Simulation summary

| crystal | system | method | d_min(Ti–As), q = +1 [Å] | displacement of Ti from the lattice site in charge state +1 [Å] | d_min(Ti–As), q = -1 [Å] | displacement of Ti from the lattice site in charge state -1 [Å] |
|---|---|---|---|---|---|---|
| luzonite Ga0.75Al0.25As | Ti_Al defect, an ordered alloy | HSE06 | 2.47 | 0.02 | 2.54 | 0.01 |